| Formula | Case | Functional | Remark | Result |
|---|---|---|---|---|
| crystalline IrV on amorphous HfSiO4 with 2 O/nm² between them | - | r2SCAN with HSE06 band edges | a learned potential made the glass; doubtful | p-type barrier height 4.119 eV |
| CaF2(111)/WSe2 monolayer | - | r2SCAN+rVV10 | this method missed its lab check | total (electronic + ionic) dielectric constant of the film's bulk phase along the interface normal 7.05; bulk high-frequency dielectric constant of the film material along the film normal 2.20 |
| ErMg(110)/SrCaGe(001) | - | r2SCAN+rVV10 | this method failed a lab check: work of separation | work of separation 1.23 J/m2 |
| interfacial Al occupying Ga or In lattice sites in the In0.25Ga0.75As/GaAs(001) heterostructure | 0.78×10¹⁴ cm⁻² | DFT-r2SCAN | - | interface segregation energy with respect to a bulk-like site in GaAs -0.03 eV; interface segregation energy with respect to a bulk-like site in In0.25Ga0.75As 0.00 eV; band offset shift (In0.25Ga0.75As − GaAs) 0.00 eV |
| BaZrO3(100)/RuO2(100) | - | r2SCAN+rVV10 | it rests on a soft mode; this method missed its lab check | film's through-thickness static dielectric constant κ 49.0 |
| Bi(0001) on Ta-ended TaN(10−11) (tungsten carbide structure) | - | r2SCAN+rVV10 | - | work of separation 1.66 J/m2; effective work of adhesion min(W_sep, 2γ_metal) 0.62 J/m2; Young's contact angle 0 degrees; separation between the metal and substrate slabs 2.72 Å |
| germanium replacing gallium or indium at the interface of TiN(001) on In0.5Ga0.5As(001) | 1.44×10¹⁴ cm⁻² | DFT-r2SCAN | an idealized interface; this method failed its lab check on Si and Ge | interface segregation energy with respect to a bulk-like site in In0.5Ga0.5As -0.41 eV |
| FeAl3Si2(100)/TiS2(0001) | - | r2SCAN+rVV10 | this method failed a lab check: work of separation | work of separation 0.94 J/m2 |